First-principles data

1. ZrNi2Si2 (I4/mmm), ruthenium dopant on a silicon site, 1-in-10 replacement: r²SCAN substitution energy 2.68 eV